Simulation summary

crystal; system; method; remark; result
gas-phase formation of TaBr2I3 and HBr from TaBr3I2 and HI by protonolysis; -; transition-state theory with Eckart tunneling on ωB97M-V//ωB97X-D3(BJ); this method missed its lab check on rates; "log₁₀ reaction probability per collision (100 °C, high-pressure limit) -8.9; log₁₀ reaction probability per collision (200 °C, high-pressure limit) -8.0; log₁₀ reaction probability per collision (300 °C, high-pressure limit) -7.4; log₁₀ reaction probability per collision (400 °C, high-pressure limit) -6.9"
the gas-phase addition Mo((CH3)3CN)2Cl2 + SiH4 → MoH(SiH3NC(CH3)3)((CH3)3CN)Cl2; -; transition-state theory with Eckart tunneling on ωB97M-V//ωB97X-D3(BJ); "not checked against measurements; may be far slower at low pressure"; "log₁₀ reaction probability per collision (100 °C, high-pressure limit) -16.8; log₁₀ reaction probability per collision (200 °C, high-pressure limit) -14.4; log₁₀ reaction probability per collision (300 °C, high-pressure limit) -12.7; log₁₀ reaction probability per collision (400 °C, high-pressure limit) -11.6"
the gas-phase oxidative addition Pt(CH3)2 + SiHCl3 → PtH(SiCl3)(CH3)2; -; transition-state theory with Eckart tunneling on ωB97M-V//ωB97X-D3(BJ); "this method missed its lab check on rates; in ωB97M-V at 300 °C it's limited by collisions, so only an upper bound; overstated, as the saddle lies below the reactants; may be far slower at low pressure"; "log₁₀ reaction probability per collision (100 °C, high-pressure limit) 0.0; log₁₀ reaction probability per collision (200 °C, high-pressure limit) 0.0; log₁₀ reaction probability per collision (300 °C, high-pressure limit) 0.0; log₁₀ reaction probability per collision (400 °C, high-pressure limit) 0.0"
gas-phase reaction Ru(cyclo[CHCHCHCHN])(EtCp) + Si(OH)3(Si(OH)3) → Ru(cyclo[CHCHCHCHN])(Si(OH)3) + Si(OH)3(cyclo[C(CH2CH3)CHCHCHCH]); "second reactant: a molecular model of an oxygen vacancy, which is an Si-Si bond; surface modeled: silica"; transition-state theory with Eckart tunneling on ωB97M-V//ωB97X-D3(BJ); "not checked against measurements; in ωB97M-V at 300 °C it's limited by the products' separation, so only an upper bound; the new group bends back onto the metal, which a surface may not allow"; "log₁₀ reaction probability per collision (100 °C, high-pressure limit) -38.5; log₁₀ reaction probability per collision (200 °C, high-pressure limit) -30.2; log₁₀ reaction probability per collision (300 °C, high-pressure limit) -24.8; log₁₀ reaction probability per collision (400 °C, high-pressure limit) -21.0"
insertion MoO2Cl2(g) + GeH2(g) → MoO2(GeH2Cl)Cl(g); -; transition-state theory with Eckart tunneling on ωB97M-V//ωB97X-D3(BJ); "this method missed its lab check on rates; in ωB97M-V at 300 °C it's limited by collisions, so only an upper bound; overstated, as the saddle lies below the reactants; may be far slower at low pressure"; "log₁₀ reaction probability per collision (100 °C, high-pressure limit) 0.0; log₁₀ reaction probability per collision (200 °C, high-pressure limit) 0.0; log₁₀ reaction probability per collision (300 °C, high-pressure limit) 0.0; log₁₀ reaction probability per collision (400 °C, high-pressure limit) 0.0"
gas-phase formation of Ta(CH3)3(OH)2 and HCl from Ta(CH3)3(OH)Cl and H2O by protonolysis; -; transition-state theory with Eckart tunneling on ωB97M-V//ωB97X-D3(BJ); this method missed its lab check on rates; "log₁₀ reaction probability per collision (100 °C, high-pressure limit) -8.8; log₁₀ reaction probability per collision (200 °C, high-pressure limit) -7.8; log₁₀ reaction probability per collision (300 °C, high-pressure limit) -7.2; log₁₀ reaction probability per collision (400 °C, high-pressure limit) -6.7"
gas-phase ligand-exchange reaction WOF4 + In(CH3)3 → WO(CH3)F3 + In(CH3)2F; -; transition-state theory with Eckart tunneling on ωB97M-V//ωB97X-D3(BJ); not checked against measurements; "log₁₀ reaction probability per collision (100 °C, high-pressure limit) -7.3; log₁₀ reaction probability per collision (200 °C, high-pressure limit) -6.9; log₁₀ reaction probability per collision (300 °C, high-pressure limit) -6.7; log₁₀ reaction probability per collision (400 °C, high-pressure limit) -6.5"
the gas-phase ligand exchange TiH3I + SiH4 → TiH4 + SiH3I; -; transition-state theory with Eckart tunneling on ωB97M-V//ωB97X-D3(BJ); not checked against measurements; "log₁₀ reaction probability per collision (100 °C, high-pressure limit) -16.2; log₁₀ reaction probability per collision (200 °C, high-pressure limit) -13.1; log₁₀ reaction probability per collision (300 °C, high-pressure limit) -11.3; log₁₀ reaction probability per collision (400 °C, high-pressure limit) -10.1"
gas-phase reaction MoOCl4 + Si(CH3)(OSiH3)3 → Mo(OSi(OSiH3)3)(CH3)Cl4; "second reactant: a molecular model of a methyl; surface modeled: a low-k organosilicate"; transition-state theory with Eckart tunneling on ωB97M-V//ωB97X-D3(BJ) (ωB97X-V for some structures); "not checked against measurements; a lower saddle may exist"; "log₁₀ reaction probability per collision (100 °C, high-pressure limit) -36.0; log₁₀ reaction probability per collision (200 °C, high-pressure limit) -29.8; log₁₀ reaction probability per collision (300 °C, high-pressure limit) -25.8; log₁₀ reaction probability per collision (400 °C, high-pressure limit) -22.9"
gas-phase formation of TiF3I and HI from TiF2I2 and HF by protonolysis; -; transition-state theory with Eckart tunneling on ωB97M-V//ωB97X-D3(BJ); this method missed its lab check on rates; "log₁₀ reaction probability per collision (100 °C, high-pressure limit) -7.4; log₁₀ reaction probability per collision (200 °C, high-pressure limit) -6.7; log₁₀ reaction probability per collision (300 °C, high-pressure limit) -6.2; log₁₀ reaction probability per collision (400 °C, high-pressure limit) -5.8"
gas-phase abstraction Ru(dmbd)(CO)3 + O → Ru(CH3C(CH2)C(CH2)CH2)(CO)3 + OH; dmbd: 2,3-dimethylbutadiene; transition-state theory with Eckart tunneling on ωB97M-V//ωB97X-D3(BJ); "not checked against measurements; in ωB97M-V at 300 °C it's limited by collisions, so only an upper bound; overstated, as the saddle lies below the reactants; the pair may be trapped as a complex"; "log₁₀ reaction probability per collision (100 °C, high-pressure limit) 0.0; log₁₀ reaction probability per collision (200 °C, high-pressure limit) 0.0; log₁₀ reaction probability per collision (300 °C, high-pressure limit) 0.0; log₁₀ reaction probability per collision (400 °C, high-pressure limit) 0.0"
gas-phase silylation NbH3Cp2 + Si2H6 → NbH2(SiH3)Cp2 + SiH4; -; transition-state theory with Eckart tunneling on ωB97M-V//ωB97X-D3(BJ); not checked against measurements; "log₁₀ reaction probability per collision (100 °C, high-pressure limit) -32.8; log₁₀ reaction probability per collision (200 °C, high-pressure limit) -27.0; log₁₀ reaction probability per collision (300 °C, high-pressure limit) -23.2; log₁₀ reaction probability per collision (400 °C, high-pressure limit) -20.5"
gas-phase formation of BBr2SCH3 and HBr from BBr3 and CH3SH by protonolysis; -; transition-state theory with Eckart tunneling on ωB97M-V//ωB97X-D3(BJ); this method missed its lab check on rates; "log₁₀ reaction probability per collision (100 °C, high-pressure limit) -11.7; log₁₀ reaction probability per collision (200 °C, high-pressure limit) -10.3; log₁₀ reaction probability per collision (300 °C, high-pressure limit) -9.4; log₁₀ reaction probability per collision (400 °C, high-pressure limit) -8.7"
the gas-phase ligand exchange Ir(Me-amd)(CO)2 + AlH3 → IrH(CO)2 + AlH2(Me-amd); Me-amd: N,N'-dimethylacetamidinate; transition-state theory with Eckart tunneling on ωB97M-V//ωB97X-D3(BJ); "not checked against measurements; in ωB97M-V at 300 °C it's limited by collisions, so only an upper bound; one step's saddle wasn't found in DFT; part of the path wasn't followed, so the barrier may be higher; overstated, as the saddle lies below the reactants; the pair may be trapped as a complex"; "log₁₀ reaction probability per collision (100 °C, high-pressure limit) 0.0; log₁₀ reaction probability per collision (200 °C, high-pressure limit) 0.0; log₁₀ reaction probability per collision (300 °C, high-pressure limit) 0.0; log₁₀ reaction probability per collision (400 °C, high-pressure limit) 0.0"
gas-phase ligand exchange via proton transfer Al(CH3)2Cl + (CH3)3CNH2 → Al((CH3)3CNH)(CH3)Cl + CH4; -; transition-state theory with Eckart tunneling on ωB97M-V//ωB97X-D3(BJ); this method missed its lab check on rates; "log₁₀ reaction probability per collision (100 °C, high-pressure limit) -7.9; log₁₀ reaction probability per collision (200 °C, high-pressure limit) -7.6; log₁₀ reaction probability per collision (300 °C, high-pressure limit) -7.4; log₁₀ reaction probability per collision (400 °C, high-pressure limit) -7.2"
gas-phase formation of B(NH2)3 and HBr from BBr(NH2)2 and NH3 by protonolysis; -; transition-state theory with Eckart tunneling on ωB97M-V//ωB97X-D3(BJ); this method missed its lab check on rates; "log₁₀ reaction probability per collision (100 °C, high-pressure limit) -7.1; log₁₀ reaction probability per collision (200 °C, high-pressure limit) -6.5; log₁₀ reaction probability per collision (300 °C, high-pressure limit) -6.2; log₁₀ reaction probability per collision (400 °C, high-pressure limit) -5.9"
gas-phase reaction Si(CH3)3(NHSi(CH3)3) + Si(NH2)(OSiH3)3 → Si(CH3)3(NH2) + Si(CH3)3(NHSi(OSiH3)3); "second reactant: a molecular model of an amino group on oxide; surface modeled: silicon oxynitride"; transition-state theory with Eckart tunneling on ωB97M-V//ωB97X-D3(BJ); not checked against measurements; "log₁₀ reaction probability per collision (100 °C, high-pressure limit) -24.6; log₁₀ reaction probability per collision (200 °C, high-pressure limit) -21.7; log₁₀ reaction probability per collision (300 °C, high-pressure limit) -19.7; log₁₀ reaction probability per collision (400 °C, high-pressure limit) -18.3"
the gas-phase protolysis Ni(CH2CHCH2)Cp + PH3 → Ni(PH2)Cp + CH3CHCH2; -; transition-state theory with Eckart tunneling on ωB97M-V//ωB97X-D3(BJ); "this method missed its lab check on rates; needs a change of spin, so may be far slower"; "log10(k_∞/k_coll) at 100 °C on the singlet surface -15.6; log10(k_∞/k_coll) at 200 °C on the singlet surface -13.3; log10(k_∞/k_coll) at 300 °C on the singlet surface -11.8; log10(k_∞/k_coll) at 400 °C on the singlet surface -10.7"
gas-phase formation of WH2(O)F2 and HF from WH(O)F3 and H2 by protonolysis; -; transition-state theory with Eckart tunneling on ωB97M-V//ωB97X-D3(BJ) (ωB97X-V for some structures); this method missed its lab check on rates; "log₁₀ reaction probability per collision (100 °C, high-pressure limit) -24.7; log₁₀ reaction probability per collision (200 °C, high-pressure limit) -20.2; log₁₀ reaction probability per collision (300 °C, high-pressure limit) -17.3; log₁₀ reaction probability per collision (400 °C, high-pressure limit) -15.3"
gas-phase ligand-exchange reaction Ga(C2H5)3 + GeH4 → GaH(C2H5)2 + GeH3CH2CH3; -; transition-state theory with Eckart tunneling on ωB97M-V//ωB97X-D3(BJ); not checked against measurements; "log₁₀ reaction probability per collision (100 °C, high-pressure limit) -23.3; log₁₀ reaction probability per collision (200 °C, high-pressure limit) -19.4; log₁₀ reaction probability per collision (300 °C, high-pressure limit) -16.8; log₁₀ reaction probability per collision (400 °C, high-pressure limit) -14.9"
gas-phase oxidative addition Ru(Me-amd)2(CO) + CH3OH → RuH(Me-amd)2(CH3O)(CO); Me-amd: N,N'-dimethylacetamidinate; transition-state theory with Eckart tunneling on ωB97M-V//ωB97X-D3(BJ); "this method missed its lab check on rates; part of the path wasn't followed, so the barrier may be higher; may be far slower at low pressure"; "log₁₀ reaction probability per collision (100 °C, high-pressure limit) -16.9; log₁₀ reaction probability per collision (200 °C, high-pressure limit) -14.6; log₁₀ reaction probability per collision (300 °C, high-pressure limit) -13.0; log₁₀ reaction probability per collision (400 °C, high-pressure limit) -11.9"
gas-phase formation of SiBrCl3 and H2 from SiHCl3 and HBr by protonolysis; -; transition-state theory with Eckart tunneling on ωB97M-V//ωB97X-D3(BJ); this method missed its lab check on rates; "log₁₀ reaction probability per collision (100 °C, high-pressure limit) -28.7; log₁₀ reaction probability per collision (200 °C, high-pressure limit) -23.5; log₁₀ reaction probability per collision (300 °C, high-pressure limit) -20.0; log₁₀ reaction probability per collision (400 °C, high-pressure limit) -17.5"
gas-phase ligand exchange via proton transfer VCl4 + (CH3)2NNH2 → V(CH3N(CH3)NH)Cl3 + HCl; -; transition-state theory with Eckart tunneling on ωB97M-V//ωB97X-D3(BJ); "this method missed its lab check on rates; overstated, as the saddle lies below the reactants"; "log₁₀ reaction probability per collision (100 °C, high-pressure limit) -3.2; log₁₀ reaction probability per collision (200 °C, high-pressure limit) -3.7; log₁₀ reaction probability per collision (300 °C, high-pressure limit) -4.1; log₁₀ reaction probability per collision (400 °C, high-pressure limit) -4.2"
the gas-phase protolysis HfI4 + HBr → HfBrI3 + HI; -; transition-state theory with Eckart tunneling on ωB97M-V//ωB97X-D3(BJ); this method missed its lab check on rates; "log₁₀ reaction probability per collision (100 °C, high-pressure limit) -7.2; log₁₀ reaction probability per collision (200 °C, high-pressure limit) -6.3; log₁₀ reaction probability per collision (300 °C, high-pressure limit) -5.6; log₁₀ reaction probability per collision (400 °C, high-pressure limit) -5.2"